First-principles data

A neutral O-site vacancy (V_O) in TlSbTeO6 (P312, No. 149) (27-atom supercell, elemental reference states) was studied in DFT-r2SCAN (remark: doubtful), where its E_f equals 2.83 eV.

Within DFT-r2SCAN, Y8C3N (R-3m) is found to have a lattice constant a of 7.180 Å and a lattice parameter c of 18.16 Å.

Within DFT (LDA), Pb2Ti4O9Cl2 (C2/m, No. 12) is found to have a V/N of 13.9 A^3/atom.

Within DFT-PBEsol, TiFeCuAl(110) surface (F-43m, No. 216) (16.6 Å thick film) is found to have a work function Φ of 4.41 eV.

Within DSH, Pb at the Bi position (Pb_Bi) in NiBiF5 (C2/c, No. 15) (1 of 4 replaced) (remark: not the ground state) is found to have a calculated largest eigenvalue gap in the neighborhood of the Fermi level of 5.176 eV, a calculated E_gap (HOMO-LUMO) of 2.170 eV, a total spin magnetic moment of the cell of 7 Bohr magnetons and a maximum atom-resolved spin moment of 1.864 Bohr magnetons.

Within DFT-r2SCAN, Re at the In position (Re_In) in indium disilicate (Fd-3m, No. 227) (1 of 8 replaced) is found to have a ΔE_sub of 3.56 eV.

The (010) surface of Rb2CaZn2Se4 (C2/m) (8.2 Å film) was studied in DFT-HSE06, where its calculated bandgap equals 2.06 eV.

Se at the Br position (Se_Br) (5-fold site) in CsBeBr3 (C2/m, No. 12) (1 of 24 replaced) was studied in PET-OMat-S (machine-learned potential), where its ΔE_sub equals 2.30 eV.

Within DFT-HSE06, La5Si2Sb (Fmmm) is found to have a DOS within ~0.4 eV of E_F of 1.013 states/eV per atom.

ordered LaGa0.5Al3.5 (P4mm, No. 99) was studied in DFT-HSE06, where its DOS within ~0.4 eV of E_F equals 0.372 states/eV per atom.

rhombohedral KNbO3 (R3m) was studied in DFT-r2SCAN (remark: doubtful), where its direction-averaged hole mass m_h (harmonic mean) equals 1.688 mₑ.

A neutral Ga-site vacancy (V_Ga) in Ba3GaO5 (I4/mcm, No. 140) (36-atom supercell, elemental reference states) was studied in DFT-PBEsol, where its E_f equals 5.36 eV.

Within MACE-MPA-0 (machine-learned potential), Ta2NbMo13 (P4/mmm, No. 123) is found to have a V/N of 16.1 A^3/atom.

Within r2SCAN+SOC, AuAl (Pnma, No. 62) is found to have a V/N of 17.1 A^3/atom.

Within rVV10, a 2D slab of CdAt2 (R-3m, No. 166) (1 ML) is found to have an EA of 4.14 eV.

The (100) surface of NaBeP (P4/nmm) (13.1 Å film) was studied in sX-LDA, where its calculated bandgap equals 1.57 eV.

Within DFT-HSE06, CuAgB2C8N8 (F-43m, No. 216) is found to have a median of the energy distribution of optical transitions of 9.679 eV.

Cu3NiTeSe3 (R3m) was studied in DFT (LDA), where its DOS within ~0.4 eV of E_F equals 0.778 states/eV per atom.

Within DFT-r2SCAN, a neutral Rh vacancy (next to 2 Pt and 10 Rh) in Rh5Pt (P-62m) (36-atom cell, Rh-rich) is found to have an E_f of 1.33 eV.

Within mBEEF, a neutral W-site vacancy (V_W) in ScWF6 (Fm-3m, No. 225) (32-atom supercell, elemental reference states) (remark: doubtful: it includes the strain energy of another functional's geometry) is found to have an E_f of -1.84 eV.

Within DFT-PBEsol, Hf at the Ti position (Hf_Ti) (6-fold site) in Ti2Ni (Fd-3m, No. 227) (1 of 16 replaced) is found to have a ΔE_sub of 0.32 eV.

Ni at the Pd position (Ni_Pd) (next to 4 Au, 7 Pd and 1 W) in WPd4Au (Pmmm, No. 47) (1 of 24 replaced) was studied in SevenNet-l3i5 (machine-learned potential), where its ΔE_sub equals 0.18 eV.

Within DFT-PBEsol, the (010) surface of Ti2Nb3N5 (C2/m) (6.5 Å film) is found to have a DOS within ~0.2 eV of E_F of 0.645 states/eV per atom.

TaMoN2(11-20) surface (P-3m1, No. 164) (5.7 Å thick film) was studied in DFT-PBEsol, where its work function Φ equals 3.80 eV.